Calculated properties

formula	symmetry	system	method	remark	result
Si(100)(2×1) with 0.5 ML OH and 0.5 ML H paired on each dimer, with OH confined to one side of the row	-	N atom (in a molecule with no bond to the surface; bonded to N and C; accepting an H bond from O) of intact adsorbed benzotriazole, at a coverage of 0.85/nm²	r²SCAN ΔSCF on r²SCAN+rVV10 geometries	not checked against measurements; the surface is metastable, as it has a lower form; less sure, as electrons probably drifted into a level that the hole pulls down	core-level N 1s binding-energy shift (relative to N bonded to N and C in gaseous benzotriazole) -0.28 eV; final-state (screening) part of the N 1s shift (relative to N bonded to N and C in gaseous benzotriazole) -1.37 eV
Al0.25Ga0.75N with Si3N4 films on its polar faces	-	N atom (bonded to 3 Si at 1.70 to 1.77 Å; 5.2 Å from the defect's centre; 4.0 Å into the amorphous Si3N4 from the interface at the metal face (0001) of Al0.25Ga0.75N) at an N vacancy (charge -1; 1.2 Å into the amorphous Si3N4 from the interface at the metal face (0001) of Al0.25Ga0.75N) in a stack	HSE06 ΔSCF	atoms' shifts narrowly missed their lab check; one small model of the interface	XPS binding-energy shift of N 1s from the same atom's defect-free value -0.32 eV
β-Si3N4(0001) (6.0 NH2/nm², 6.0 NH/nm²)	-	N atom (in C7H13HfN2; bonded to 2 C and Hf; accepting an H bond from N) of the adsorbed product of the step N-Hf(C5H5)(NMe2)2* + NH3 → N-Hf(C5H5)(NH2)(NMe2)* + HNMe2 (earlier: HfCp(NMe2)3 binds at N-H and loses NMe2 as HNMe2), at a coverage of 0.67/nm²	r²SCAN ΔSCF on r²SCAN+rVV10 geometries	not checked against measurements; the product may have lower forms	N 1s core-level shift (CLS) vs. N bonded to 2 C and Hf in gas-phase CpHf(NMe2)3, averaged over 3 such atoms -1.05 eV; initial-state N 1s binding energy shift vs. N bonded to 2 C and Hf in gas-phase HfCp(NMe2)3, mean of 3 such atoms -0.30 eV; final-state effect in the N 1s core-level binding energy shift with respect to N coordinated to 2 C and Hf in gas-phase (C5H5)Hf(NMe2)3, averaged over 3 such atoms -0.75 eV
GaN with SiO2 films on its polar faces	-	N atom (bonded to 4 Ga at 1.87 to 1.98 Å; 2.0 Å from the defect's centre; 1.6 Å into the GaN from the interface at the Ga face (0001) of GaN) at a Ga dangling bond (backed by three N) (charge 0; spin moment 1 μB; 0.7 Å into the GaN from the interface at the Ga face (0001) of GaN) in a stack	HSE06 ΔSCF	atoms' shifts narrowly missed their lab check; one small model of the interface; the mean of any spin-split line	XPS binding-energy shift of N 1s from the same atom's defect-free value -0.08 eV
(110) surface of molybdenum with a 2×1 superstructure of oxygen in threefold hollows at half-monolayer coverage	-	N atom (in C2H6N; bonded to 2 C, and to 2 Mo of the surface) of reacted HfCp(NMe2)3 (split into C9H17HfN2 (on Mo and O) and C2H6N (on Mo)), at a coverage of 0.89/nm²	PBEsol ΔSCF on r²SCAN+rVV10 geometries	not checked against measurements; other products may be lower	core-level N 1s binding-energy shift (relative to N bonded to 2 C and Hf in gaseous HfCp(NMe2)3, a mean over 3 such atoms, after adding the adsorbate-free surface's work function) 0.65 eV
Si(111)–Si3N4 interface	-	N atom (bonded to 1 H at 1.01 Å and 2 Si at 1.69 to 1.73 Å; 3.2 Å from the defect's centre; 5.0 Å into the amorphous Si3N4 from the other interface) at an N vacancy (charge 0; spin moment 1 μB; 4.2 Å into the amorphous Si3N4 from the interface) in a stack	r²SCAN ΔSCF on HSE06 geometries	atoms' shifts narrowly missed their lab check; one small model of the interface; the mean of any spin-split line; atoms move off their sites	ΔEB(N 1s) referenced to the average line position inside the a-Si3N4 layer without the defect 0.07 eV
am-Ta2O5 with a surface OH concentration of 4.7 per nm²	-	N atom (in C8H19N2Ta; bonded to C and Ta) of the adsorbed product of the step O-H* + O-Ta(NtBu)(NEt2)2* → (O)2Ta(NtBu)(NEt2)* + HNEt2 (earlier: Ta(NtBu)(NEt2)3 binds at O-H and loses NEt2 as HNEt2), at a coverage of 0.79/nm²	r²SCAN ΔSCF on r²SCAN+rVV10 geometries	not checked against measurements; one small patch, and a learned potential made the glass; the surface is metastable, as it has a lower form; the product may have lower forms	core-level N 1s binding-energy shift (relative to N bonded to C and Ta in gaseous Ta(NtBu)(NEt2)3) -0.55 eV; initial-state part of the N 1s shift (relative to N bonded to C and Ta in gaseous Ta(NtBu)(NEt2)3) 0.28 eV; final-state (screening) part of the N 1s shift (relative to N bonded to C and Ta in gaseous Ta(NtBu)(NEt2)3) -0.83 eV
Si3N4 on the polar faces of GaN	-	N atom (bonded to 2 Si at 1.67 to 1.74 Å and 1 Ga at 1.97 Å; 2.7 Å from the defect's centre; 1.2 Å into the amorphous Si3N4 from the interface at the Ga face (0001) of GaN) at an N vacancy (charge +1; 3.4 Å into the amorphous Si3N4 from the interface at the Ga face (0001) of GaN) in a stack	HSE06 ΔSCF	atoms' shifts narrowly missed their lab check; one small model of the interface	XPS binding-energy shift of N 1s from the same atom's defect-free value 0.97 eV
hydroxylated β-Ga2O3(010) at a terminal OH coverage of 5.8 nm⁻² and a bridging OH coverage of 5.8 nm⁻²	-	N atom (in C9H17N2Zr; bonded to 2 C and Zr) of the adsorbed product of the step O-H* + ZrCp(NMe2)3 → O-Zr(C5H5)(NMe2)2* + HNMe2, at a coverage of 0.73/nm²	PBEsol ΔSCF on r²SCAN+rVV10 geometries	not checked against measurements; the product may have lower forms	ΔEB(N 1s) referenced to the mean of 3 N atoms bonded to 2 C and Zr in gas-phase CpZr(NMe2)3 -0.36 eV
fluorinated monoclinic HfO2(-111) surface (18.3 F/nm²)	-	N atom (bonded to 2 N, and to Hf of the surface) of intact adsorbed benzotriazole, at a coverage of 0.76/nm²	HSE06 ΔSCF on r²SCAN+rVV10 geometries	not checked against measurements; the surface is metastable, as it has a lower form; a bond of the surface opens	core-level N 1s binding-energy shift (relative to N bonded to 2 N in gaseous benzotriazole) 1.85 eV
clean Ge(100)-p(2×2) with buckled dimers	-	N atom (in C2H6N; bonded to 2 C, and to Ge of the surface) of the adsorbed product of the step Hf(NMe2)3* → Hf(NMe2)2* + NMe2* (earlier: Hf(NMe2)4 dissociates at its bond to NMe2), at a coverage of 0.78/nm²	r²SCAN ΔSCF on r²SCAN+rVV10 geometries	not checked against measurements; the product may have lower forms	core-level shift (CLS) of N 1s referenced to the N atom with 2 C and one Hf as nearest neighbors in an isolated Hf(NMe2)4 molecule -0.23 eV; initial-state component of the N 1s XPS chemical shift with respect to N bonded to 2 C and Hf in gaseous tetrakis(dimethylamido)hafnium 1.53 eV; core-hole screening contribution to the N 1s core-level shift with respect to N bound to 2 C and Hf in gas-phase TDMAH -1.76 eV
clean (111) surface of iridium	-	N atom (in C8H20N2Si; bonded to 2 C and Si, and to Ir of the surface) of reacted SiH2(NEt2)2 (split into C8H20N2Si (on Ir) and 2 × H (on Ir)), at a coverage of 0.63/nm²	PBEsol ΔSCF on r²SCAN+rVV10 geometries	not checked against measurements; other products may be lower	core-level N 1s binding-energy shift (relative to N bonded to 2 C and Si in gaseous SiH2(NEt2)2, after adding the adsorbate-free surface's work function) 0.89 eV
distorted form of the adsorbate-free c-TaN(100) surface	-	N atom (bonded to 2 C and Hf) of intact adsorbed Hf(NEtMe)4, at a coverage of 0.65/nm²	RPBE ΔSCF on r²SCAN+rVV10 geometries	not checked against measurements; the thin slab distorts; the surface is metastable, as it has a lower form; the slab is probably too thin, so it may be 0.4 eV off; the hole is probably overscreened in this small cell; a charge-transfer final state, so the main line may lie higher	core-level N 1s binding-energy shift (relative to N bonded to 2 C and Hf in gaseous Hf(NEtMe)4, after adding the adsorbate-free surface's work function) -0.43 eV
clean C54-TiSi2(001)	-	N atom (in C6H18HfN3; bonded to 2 C and Hf, and to Ti of the surface; one of 2 alike) of reacted HfCp(NMe2)3 (split into C6H18HfN3 (on Si and Ti) and C5H5 (on Ti)), at a coverage of 0.64/nm²	PBEsol ΔSCF on r²SCAN+rVV10 geometries	not checked against measurements; the thin slab distorts; the surface is metastable, as it has a lower form; other products may be lower	core-level N 1s binding-energy shift (relative to N bonded to 2 C and Hf in gaseous HfCp(NMe2)3, a mean over 3 such atoms, after adding the adsorbate-free surface's work function) -0.70 eV
α-quartz SiO2(0001) surface at a geminal hydroxyl coverage of 9.7 nm⁻²	-	N atom (in C4H12N, which has no bond to the surface; bonded to 2 H and 2 C; donating 2 H bonds to O) of reacted HNEt2 (turned into C4H12N (with H from the slab, with no bond to the surface)), at a coverage of 0.70/nm²	HSE06 ΔSCF on r²SCAN+rVV10 geometries	not checked against measurements; other products may be lower	core-level N 1s binding-energy shift (relative to N bonded to H and 2 C in gaseous HNEt2) 2.32 eV
pseudomorphic Al0.25Ga0.75N on GaN(0001)	-	N atom (bonded to 4 Ga at 1.86 to 2.01 Å; 3.2 Å from the defect's centre; 3.5 Å into the GaN from the interface at the N face (000-1) of GaN) at an N vacancy (charge +3; 3.6 Å into the GaN from the interface at the N face (000-1) of GaN) in a stack	r²SCAN ΔSCF on HSE06 geometries	atoms' shifts narrowly missed their lab check; one small model of the interface; the alloy is an ordered stand-in	XPS binding-energy shift of N 1s from the same atom's defect-free value 1.23 eV
SiO2-on-Si3N4 structure	-	N atom (bonded to 1 H at 1.01 Å and 2 Si at 1.71 to 1.75 Å; 5.1 Å from the defect's centre; 2.9 Å into the amorphous Si3N4 from the other interface) at an N vacancy (charge 0; spin moment 1 μB; 5.8 Å into the amorphous Si3N4 from the interface) in a stack	r²SCAN ΔSCF on HSE06 geometries	atoms' shifts narrowly missed their lab check; one small model of the interface; the mean of any spin-split line; atoms move off their sites; a lower structure may be missing	ΔEB(N 1s) referenced to the average line position inside the a-Si3N4 layer without the defect 0.52 eV
bare anatase TiO2(101)	-	N atom (in C2H6N; bonded to 2 C, and to Ti of the surface) of the adsorbed product of the step Ta(NMe2)5 → Ta(NMe2)4* + NMe2*, coverage 0.86 per nm²	r²SCAN ΔSCF on r²SCAN+rVV10 geometries	not checked against measurements; the product may have lower forms	nitrogen 1s core-level binding-energy shift relative to N bonded to 2 C and Ta in gaseous Ta[N(CH3)2]5, mean of 5 atoms of this kind 0.09 eV; initial-state effect on the N 1s CLBE shift, referenced to N bonded to 2 C and Ta in Ta(NMe2)5 vapor, mean over 5 such atoms 1.53 eV; relaxation contribution to the N 1s BE shift relative to N bonded to 2 C and Ta in the free Ta(NMe2)5 molecule, a mean over 5 such atoms -1.44 eV
GaN(0001) with an overlayer of Al2SiO5	-	N atom (bonded to 3 Ga at 1.85 to 1.86 Å; 0.0 Å from the defect's centre; 1.1 Å into the GaN from the interface at the N face (000-1) of GaN) at an N dangling bond (backed by three Ga) (charge -1; 1.1 Å into the GaN from the interface at the N face (000-1) of GaN) in a stack	HSE06 ΔSCF	atoms' shifts narrowly missed their lab check; one small model of the interface	XPS binding-energy shift of N 1s from the same atom's defect-free value -2.65 eV
clean (111) surface of rhodium	-	N atom (bonded to 2 C and Zr, and to Rh of the surface; one of 3 alike) of intact adsorbed ZrCp(NMe2)3, at a coverage of 1.01/nm²	PBEsol ΔSCF on r²SCAN+rVV10 geometries	not checked against measurements	core-level N 1s binding-energy shift (relative to N bonded to 2 C and Zr in gaseous ZrCp(NMe2)3, a mean over 3 such atoms, after adding the adsorbate-free surface's work function) 1.16 eV
SiO2 on the polar faces of Al0.25Ga0.75N	-	N atom (bonded to 1 Al at 1.90 Å and 3 Ga at 1.95 to 1.97 Å; 3.9 Å from the defect's centre; 5.9 Å into the Al0.25Ga0.75N from the interface at the N face (000-1) of Al0.25Ga0.75N) at interstitial H (charge -1; 4.5 Å into the Al0.25Ga0.75N from the interface at the N face (000-1) of Al0.25Ga0.75N) in a stack	r²SCAN ΔSCF on HSE06 geometries	atoms' shifts narrowly missed their lab check; one small model of the interface	shift in the nitrogen 1s core-electron binding energy from its mean inside the pristine Al0.25Ga0.75N -0.29 eV
rhombohedral LAO	-	(N_O–V_O) defect complex, charge +1, atom: N with 2 Al at 1.86 to 1.95 Å and 4 La at 2.56 to 2.75 Å, part of the defect	r²SCAN ΔSCF	such values missed their lab check	N 1s core-level binding energy shift relative to substitutional N on the O site in charge state -1 0.58 eV; initial-state component of the N 1s XPS chemical shift, referenced to nitrogen substituting for oxygen in the -1 charge state 0.71 eV; core-hole screening contribution to the N 1s binding-energy shift with respect to substitutional N_O with charge -1 -0.13 eV
cubic indium phosphide	No. 216	(N_P–V_P) defect complex, charge -1, atom: N with 4 In at 2.22 to 2.28 Å, part of the defect	HSE06 ΔSCF on r²SCAN geometries	such values missed their lab check; one k-point can split like atoms by about 0.3 eV	N 1s core-level binding energy shift relative to substitutional N on the P site in charge state 0 -0.51 eV
am-InGaZnO4 with a surface OH concentration of 6.9 per nm²	-	N atom (in C8H23N2Si; bonded to H, 2 C and Si; donating an H bond to O) of reacted SiH2(NEt2)2 (turned into C8H23N2Si (with H from the slab, on Ga and O)), at a coverage of 0.43/nm²	HSE06 ΔSCF on r²SCAN+rVV10 geometries	not checked against measurements; one small patch, and a learned potential made the glass; the surface is metastable, as it has a lower form; other products may be lower	ΔEB(N 1s) vs. N bonded to 2 C and Si in gas-phase SiH2(NEt2)2 0.93 eV